DFT results

According to rev-vdW-DF2, CH3C(C)CHC(C)CH2 adsorbed on Ru(0001) with an O precoverage of 3.9 nm⁻² (1.02 nm² cell) has a shortest C–Ru bond length between adsorbate and surface of 1.95 Å and a longest C–C bond in the adsorbed species of 1.50 Å.